Compound & Space group & Case & Method & Remark & Result \\
\hline
pseudomorphic Nb/Re(0001) & - & 1 monolayer & r2SCAN+rVV10 & - & vacuum level relative to the Fermi level 5.04 eV; closest film–substrate contact to Re, first film layer 2.93 angstrom; first-layer Bader charge per atom 0.23 e; absolute Hirshfeld spin moment per atom of the top layer 0.00 Bohr magnetons; surface-layer d-band centre with respect to the Fermi level 0.89 eV \\
pseudomorphic Co on monolayer h-BN & - & 2 monolayers & r2SCAN+rVV10 & - & vacuum level relative to the Fermi level 5.03 eV; closest film–substrate contact to N, first film layer 2.16 angstrom; first-layer Bader charge per atom 0.09 e; absolute Hirshfeld spin moment per atom of the top layer 1.88 Bohr magnetons; surface-layer d-band centre with respect to the Fermi level -1.91 eV \\
molybdenum phosphide (MoP) & P-6m2 & unsupported (0001) film with a thickness of 1.75 nm, made, 11 atomic layers, both faces Mo-terminated, with 5.5 H atoms/nm² adsorbed in an ordered layer on the top face & PBEsol on rescaled r2SCAN geometries & this method missed its lab check on elements' work functions & (Φ_top + Φ_bottom)/2 4.25 eV \\
VSi2 & P6222 & free-standing 0.65 nm diameter [2-1-10] nanowire, 12 atoms per repeat, as V4Si8 & RPBE on rescaled r2SCAN geometries & this method missed its lab check on elements' work functions; partly reconstructed from the ideal cut & workfunction ϕ 4.50 eV \\
silver (Ag) & Fm-3m & unsupported (100) film with a thickness of 1.85 nm, made, 9 atomic layers & RPBE on rescaled r2SCAN geometries & this method missed its lab check on elements' work functions & workfunction ϕ 4.02 eV \\
adlayer of atomic Si on Si-terminated ZrSi2(021) (axes c < a < b) & - & 0.92 nm² cell & rev-vdW-DF2 & lies above a mixture of thinner and denser layers in rev-vdW-DF2 & WF at 4.4 per nm² 5.00 eV; Δq_Bader per adsorbate (mean, negative for electron gain) at 4.4 nm⁻² -0.06 e; WF at 7.6 per nm² 4.96 eV; Δq_Bader per adsorbate (mean, negative for electron gain) at 7.6 nm⁻² -0.11 e; WF at 8.7 per nm² 5.01 eV; Δq_Bader per adsorbate (mean, negative for electron gain) at 8.7 nm⁻² -0.10 e \\
C/Ir(111) adlayer system with atomic C & - & 1.03 nm² cell & rev-vdW-DF2 & - & WF at 11.6 per nm² 6.17 eV; Δq_Bader per adsorbate (mean, negative for electron gain) at 11.6 nm⁻² -0.33 e; WF at 12.6 per nm² 6.24 eV; Δq_Bader per adsorbate (mean, negative for electron gain) at 12.6 nm⁻² -0.31 e \\
initially unpassivated copper (111) surface with nitrogen adsorbed to an areal density of 9.1 atoms/nm² & - & 0.66 nm² cell & r2SCAN+rVV10 & a rebuilt layer, which a real surface needn't reach; this method missed its lab check on level shifts & vacuum level relative to the Fermi level 5.01 eV; ΔΦ relative to the unmodified surface 0.06 eV \\
initially unpassivated tungsten (110) surface with chlorine adsorbed to an areal density of 7.1 atoms/nm² & - & 0.85 nm² cell & RPBE//r2SCAN+rVV10 & r2SCAN+rVV10 missed its lab check on level shifts & vacuum level relative to the Fermi level 4.24 eV; ΔΦ relative to the unmodified surface -0.41 eV \\
NiAl(110) slab, initially bare, with Cl surface coverage of 17.3 atoms per square nanometre & - & 0.92 nm² cell & rev-vdW-DF2//r2SCAN+rVV10 & a rebuilt layer, which a real surface needn't reach; r2SCAN+rVV10 missed its lab check on level shifts & vacuum level relative to the Fermi level 6.45 eV; ΔΦ relative to the unmodified surface 1.56 eV \\
ruthenium monosilicide (RuSi) & Pm-3m & unsupported (110) film with a thickness of 1.24 nm, made, 6 atomic layers & PBEsol on rescaled r2SCAN geometries & this method missed its lab check on elements' work functions & workfunction ϕ 5.03 eV \\
single Cr atom on S-deficient freestanding monolayer 1H-TaS2, one S atom removed from the top surface & - & where it lands from above, in a periodic sheet of 47 atoms & rev-vdW-DF2 & - & work function of the face carrying the atom 5.66 eV \\